First-principles data

When ordered In0.5Al0.5P0.5Sb0.5 (space group #156) is calculated with DFT-HSE06, the formation energy is -0.29 eV atom⁻¹.
We ran DFT-HSE06 on a neutral vacancy on the Ga sublattice in Ga2MgPt2Zn2 (space group #166) (28-atom cell, from the pure elements) (remark: doubtful: it includes the strain energy of another functional's geometry) and found that its formation energy E_f is 1.47 eV.